Simulation summary

Within DFT-r2SCAN, MoWB (Cmcm) is found to have a magnetic moment per atom of 0.00 μB/atom.
NaLi(HSO4)2 (P1) was studied in DFT-HSE06, where its computed band-gap energy equals 7.59 eV.
Within DFT-PBE, MgZrN2 (Fd-3m) is found to have a computed smallest direct band-gap energy Eg,dir of 0.77 eV.
Within optB86b-vdW, BiPbO2F (P4/nmm) is found to have an enthalpy of formation of -1.52 eV atom⁻¹.
Rh2CaAs2 (I4/mmm) was studied in DFT-r2SCAN, where its bulk elastic modulus equals 91 GPa.
Within DFT-r2SCAN, Co2MnSc3C3 (Cccm) is found to have a maximum on-site magnetic moment of 2.56 μ_B, a saturation magnetisation μ_0M_s of 0.00 T, a magnitude of the spin polarization at the Fermi level of 0.0 % and an energetic preference for ferromagnetism over the lowest-lying alternative ordering of -65 meV per magnetic atom.
Cs5S2Cl (I4/mcm) was studied in r2SCAN+rVV10, where its magnetic moment per atom equals 0.00 μB/atom.
Within r2SCAN+D4, Si2NH7 (P21) is found to have an atomic volume of 11.3 Å³/atom.
Within DFT-r2SCAN, La2ReO6 (P21/c) is found to have an enthalpy of formation of -2.90 eV atom⁻¹.
GaIrOsMn (F-43m) was studied in DFT-r2SCAN, where its maximum on-site magnetic moment equals 3.33 μ_B, its saturation magnetisation μ_0M_s equals 0.00 T, its magnitude of the spin polarization at the Fermi level equals 0.0 % and its energetic preference for ferromagnetism over the lowest-lying alternative ordering equals -82 meV per magnetic atom.
Within DFT (LDA), LuThPt2 (Pmmn) is found to have an enthalpy of formation of -1.22 eV atom⁻¹.
PdK2Te2 (Immm) was studied in DFT-PBEsol, where its enthalpy of formation equals -0.79 eV atom⁻¹.
Within r2SCAN+rVV10, Rb5Te3 (I4/m) is found to have a magnetic moment per atom of 0.00 μB/atom.
Within DFT-r2SCAN, Ni3ScCaSi4 (Cmcm) is found to have an enthalpy of formation of -0.69 eV atom⁻¹.
Within r2SCAN+U, Cr2O3 (chromic oxide) (Fddd) is found to have a magnetic moment per atom of 0.00 μB/atom.
Within DFT-r2SCAN, W2CoOsB2 (Pmc21) is found to have a bulk elastic modulus of 353 GPa.
Within r2SCAN+rVV10, NbMnPb2O6 (Cm) is found to have a ρ of 8.51 g/cm³, an energy relative to competing phases of 27 meV per atom and a cohesive energy (E_coh) of 5.46 eV atom⁻¹.
Mo5Li4O10 (P-1) was studied in r2SCAN+U, where its enthalpy of formation equals -2.06 eV atom⁻¹.
Fe3P (I-4) (transition: Curie) was studied in PBE force theorem, mean field, where its mean-field Curie temperature from the magnetic force theorem equals 1326 K.
TiFeBa2O6 (R3m) was studied in DFT-r2SCAN, where its enthalpy of formation equals -2.84 eV atom⁻¹.
FeP2O6 (C2/c) was studied in r2SCAN+U fit to orders, where its magnon bandwidth W from a fit to the energies of magnetic configurations equals 4 meV, its Curie-Weiss temperature from energy mapping equals 5 K, its magnon velocity vm by energy-mapping analysis equals 0.5 km s⁻¹ and its Néel temperature in the mean-field approximation from a fit to the energies of magnetic configurations equals 17 K.
Sr3N2Te (P21/m) was studied in DFT-r2SCAN, where its enthalpy of formation equals -1.04 eV atom⁻¹.
Within DFT-r2SCAN, Be3Fe (P63/mmc) is found to have an enthalpy of formation of -0.10 eV atom⁻¹.
Within r2SCAN+U, BaNiSiO4 (Pna21) is found to have a max. AM spin splitting of 0.09 eV, an average altermagnetic spin splitting of 0.014 eV and an energy of the lowest non-altermagnetic order relative to the lowest altermagnetic order of 0.5 meV per magnetic atom.
Sn2Ga4Mn6Li (Amm2) was studied in DFT-r2SCAN, where its magnetic moment per atom equals 0.00 μB/atom.
AlGeSbO6 (P312) was studied in DFT-r2SCAN, where its ρ equals 6.09 g/cm³, its energy relative to competing phases equals 53 meV per atom and its cohesive energy (E_coh) equals 5.11 eV atom⁻¹.
CsSnI3 (cesium tin triiodide) (Pnma) was studied in r2SCAN+rVV10 (remark: the crystal is unstable), where its ΔE_rxn for decomposition yielding solid iodine equals 0.84 eV per I atom.
Within DFT-HSE06, BiK6H2Br (Pmn21) is found to have a computed band-gap energy of 1.92 eV.
BeCu4Ti (P63mc) was studied in DFT-r2SCAN, where its atomic volume equals 11.8 Å³/atom.
Within a learned potential, on a structure that the potential relaxed and DFT didn't, NaBiTi2O6 (NBT) (R-3) is found to have a mean atomic volume of the structure optimised with a machine-learned potential and not with DFT of 13.28 Å³/atom, a ΔEf with both energy and relaxation from an ML potential instead of DFT of -2.565 eV atom⁻¹ and a ML-potential decomposition energy (negative if stable, structure relaxed by the potential and not by DFT) of 35 meV per atom.
CsTaCl6 (cesium hexachlorotantalate(V)) (R-3) was studied in DFT-HSE06, where its computed band-gap energy equals 4.00 eV.
IrRhEr2 (P4/mmm) (element: H) was studied in DFT-r2SCAN, where its average binding energy of inserted H equals 0.38 eV.